gaseous TiMeF2 (name: difluoro(methyl)titanium) was studied in ωB97X-D3(BJ), where its Ti-C distance equals 2.083 Å, its Ti-F distance (center to ligand) equals 1.785 Å, its smallest C-Ti-F angle equals 116 degrees, its largest C-Ti-F angle equals 117 degrees and its F-Ti-F angle equals 126 degrees.

Within r2SCAN+rVV10, an isolated slab with 6 metal-atom layers built from bulk P21/c HfO2 in the (-111) orientation (Lu-doped in the top cation layer, 2 Lu on Hf sites and 1 oxygen vacancy per 44 Å², unpassivated) (remark: not checked against measurements) is found to have a mean effective coordination number of Lu of 5.4, a mean bond length of Lu of 2.201 Å, a mean Bader charge of Lu of 2.13 e, a shortest distance from Lu to Lu of 3.43 Å, a shortest distance from Lu to O vacancy of 2.18 Å and a mean change in the bond vectors far from the dopants of 0.01 Å.

Si-O scission by HF with H3PO4 (aqueous, SiO2 modeled as the cluster Si(OSiH3)3-OH) (associative reaction path, 1 M etchant as a preformed complex, 3 added explicit waters) was studied in r2SCAN-D4/SMD//B3LYP-D4 (remark: this method missed its lab check), where its Gibbs energy barrier at 25 °C (largest rise from the reactants or any minimum reached first) equals 47.3 kJ/mol and its log10 of the Eyring rate per bond in s⁻¹ (25 °C, 1 mol/L of preassociated etchant) equals 4.5.

The reaction SiH4(g) + H* → SiH3* + H2(g) (exchange with a surface group; the molecule's Si atom gives one of its own H atoms to the leaving group, and takes the surface's) at a surface Si atom on H/Si(001)-(2×1) with ε∥ = −1.5% (2.29 nm² supercell) was studied in RPBE//r2SCAN+rVV10 (remark: not checked against measurements), where its activation barrier (from the adsorbed state) equals 2.20 eV, its transition-state energy (relative to the separated reactants) equals 2.38 eV, its reverse barrier (from the adsorbed products) equals 2.29 eV and its overall barrier (largest rise from any state to a later one, desorption included) equals 2.38 eV.

F on O's site in amorphous InGaZnO4 (at an O site originally bonded to Ga at 1.86 Å, Ga at 1.90 Å, Zn at 2.06 Å, In at 2.29 Å) was studied in HSE06 (relaxed in HSE06) (remark: a learned potential made the glass; not checked against measurements; one site in one model; the ion has left its site, so it's more like an interstitial near a neutral vacancy), where its transition level below conduction band (+1/-1) equals -0.59 eV.

Within transition-state theory on rev-vdW-DF2//r2SCAN+rVV10, the reaction [C4H12NSi]* + Ru(tmm)(CO)3 → [C4H12NSi]Ru(tmm)(CO)2* + CO (Ru(tmm)(CO)3 = tricarbonyl(trimethylenemethane)ruthenium) at a full inhibitor layer of bis(dimethylamino)dimethylsilane (bound by SiMe2(NMe2)2 + H* → SiC4H12N* + C2H7N; 1.9 per nm²) on native-oxide model for ruthenium consisting of a disordered RuO2 layer on Ru(0001) with 3.8 OH per square nanometre (cell footprint 1.57 nm², gas pressure set to 10 Pa) (remark: not checked against measurements; an unconfirmed saddle; its electronic state is in doubt; one patch of a glass that a learned potential made; with estimated vibrations) is found to have a Arrhenius activation energy of the reaction from the adsorbed state (250 °C) of 1.96 eV, a log10 of the rate constant of the reaction from the adsorbed state in s⁻¹ (250 °C) of -6.4, a log10 of the reverse rate constant in s⁻¹ (250 °C) of 6.2 and a log10 of the reaction probability per collision (250 °C) of -20.6.

The reaction MoCl5 → MoCl4* + Cl* at a full inhibitor layer of trimethoxy(propyl)silane (bound by Si(nPr)(OMe)3 → SiC6H15O3* + ½ H2; 1.9 per nm²), less one molecule per cell, on bare Ru(0001) (1.57 nm² cell) was studied in rev-vdW-DF2//r2SCAN+rVV10 (remark: not checked against measurements; other bonds change too), where its reaction energy (from the separated reactants to the adsorbed products) equals -5.95 eV.

SrAg2Si2 [I4/mmm] was studied in LAK (remark: not checked against measurements), where its product ρλ of resistivity and mean free path (constant mean free path, along a) equals 17.5 ×10⁻¹⁶ Ω m², its product ρλ of resistivity and mean free path (constant mean free path, along c) equals 12.6 ×10⁻¹⁶ Ω m² and its product ρλ of resistivity and mean free path (constant mean free path, averaged over directions) equals 15.5 ×10⁻¹⁶ Ω m².

Within r2SCAN, heavily molybdenum-doped In2O3 (Ia-3) with 6.25% indium-site substitution (1.9×10²¹ cm⁻³) (neutral impurity under periodic boundary conditions, site surrounded by 6 O, site-symmetry group -3, cell held at the undoped r2SCAN lattice, without spin-orbit coupling) (remark: the same calculation in HSE06 missed its lab check; another form is close in energy, and other methods may prefer it; dopant states pin the Fermi level, so the carrier count is an estimate) is found to have a rise of the absorption edge (undoped host with as many electrons in rigid bands) of 0.539 eV, an optical effective mass (undoped host with as many electrons in rigid bands) of 0.281 m_e and a unscreened plasma energy (undoped host with as many electrons in rigid bands) of 1.01 eV.

An O atom (bonded to 2 Ga and 1 Zn; 3.37 Å from the defect) at an O vacancy holding one H (charge -1; as H on metal; the missing O was bonded to 1 In, 1 Ga and 2 Zn; nearest metals Ga at 1.5 Å, Zn at 1.9 Å, Zn at 2.6 Å, In at 2.7 Å and Ga at 3.6 Å) in amorphous oxide with a metal composition of In:Ga:Zn = 1:3:2 was studied in r2SCAN (remark: not checked against measurements; a learned potential made the glass; it may ionize in a larger cell; metals trap two of the electrons, and in HSE06 such forms are almost never as stable as charge +1; without the cell's charged background, about 0.2 eV higher per unit of positive charge; with the core hole its sign may differ), where its initial-state O 1s binding-energy shift (relative to its element's mean in the defect-free film) equals 0.20 eV and its initial-state O 1s binding-energy shift (relative to the same atom without the defect) equals -0.15 eV.

Within r2SCAN, a Zn atom (bonded to 4 O; 2.41 Å from the defect) at an O vacancy (charge 0; the missing O was bonded to 2 Ga and 1 Zn; nearest metals Ga at 1.6 Å, Ga at 1.6 Å, Zn at 2.4 Å, Zn at 3.2 Å and Zn at 3.6 Å) in amorphous In-Ga-Zn oxide (In:Ga:Zn = 1:1:2) (remark: not checked against measurements; a learned potential made the glass; with the core hole its sign may differ) is found to have an initial-state Zn 1s binding-energy shift (relative to its element's mean in the defect-free film) of 0.54 eV and an initial-state Zn 1s binding-energy shift (relative to the same atom without the defect) of 0.62 eV.

A C atom (in C2H5; bonded to 3 H and C) of reacted ZnEt2 (split into C2H5Zn (on Co and Si) and C2H5 (on Si)) on clean CoSi2(111) surface with Si–Co–Si trilayer termination (0.91 nm⁻² coverage) was studied in r2SCAN+rVV10 (remark: other products may be lower), where its bond length C-H equals 1.09 Å, its bond length C-C equals 1.52 Å and its height above the adsorbate-free surface's top heavy atom equals 2.7 Å.

Within r2SCAN+rVV10, the band of the O-H stretch of hydrogen-bonded OH bonded to two Al and Hf (2 modes per cell) at the reacting site after the step O-H* + HfI4 → O-HfI3* + HI on hydroxylated α-Al2O3(0001), with 15.3 bridging OH per nm² (1.4 nm² cell) (remark: the product may have lower forms) is found to have a mean length of the stretching bonds of 0.986 Å, a Cartesian force constant between the bond's two atoms (along the bond) of 38.7 eV/Å² and a hydrogen-bond length from H to O of 2.02 Å.

Within HSE06 band edges on the r2SCAN+rVV10 line-up, a shorted capacitor of wurtzite Al0.67Sc0.33N (0001) between Mo(110) electrodes (8 cation planes thick, ordered alloy with zigzag chains of the rarer cation, bcc Mo strained to fit the film, abrupt single-domain model, with 1 N added for each outermost cation at its top interface, polarized away from the top interface) (remark: this method missed its lab check; an electrode reconstructed) is found to have an electron barrier (interface that the polarization points away from) of 2.47 eV, an electron barrier (interface that the polarization points toward) of 1.65 eV, a hole barrier (interface that the polarization points away from) of 1.60 eV and a hole barrier (interface that the polarization points toward) of 2.41 eV.

Within transition-state theory on r2SCAN+rVV10, the reaction O-SiH2I* + NH2 → O-SiHI* + NH3 (hydrogen abstraction by a radical; following O-H* + SiH2I2 → O-SiH2I* + HI; the grafted Si is bonded to one O of the surface) on hydroxylated α-cristobalite SiO2(101) (single silanols, 4.9 OH/nm²) (cell area 1.63 nm²) (remark: not checked against measurements; depends by tenths of an eV on whether the radical is hydrogen-bonded; depends on whether the radical takes a hydrogen bond) is found to have a log10 of the rate constant of crossing the barrier in s⁻¹ (from the adsorbed state, 100 °C) of 11.0, a log10 of the rate constant of crossing the barrier in s⁻¹ (from the adsorbed state, 200 °C) of 11.1, a log10 of the rate constant of crossing the barrier in s⁻¹ (from the adsorbed state, 300 °C) of 11.2 and a log10 of the rate constant of crossing the barrier in s⁻¹ (from the adsorbed state, 400 °C) of 11.3.

Within PBEsol, wurtzite GaN with 25% Mg and 12.5% Nb on the cation sublattice (zero stress, one Ga30Mg12Nb6N48 special quasirandom structure (SQS)) (remark: the same calculation in r2SCAN+rVV10 missed its lab check) is found to have an optical permittivity perpendicular to c of 6.28 and an optical permittivity along c of 6.60.